Simulation summary

Within GGA-PBE, orthorhombic tantala (space group Pmmn) (-0.75% [010] uniaxial strain) is found to have a longest distance from Ta to its first shell of neighbours of 2.207 Å and a mean transverse strain of 0.256 %.